DFT results

| Compound | System | Method | Remark | Activation energy from the adsorbed reactant [eV] |
|---|---|---|---|---|
| reaction Al(acac)Cl* → Al(acac)* + Cl* on Al-terminated θ-CuAl2(001) | acac: acetylacetonate | rev-vdW-DF2 | this method missed its lab check; the surface itself rearranges | 0.89 |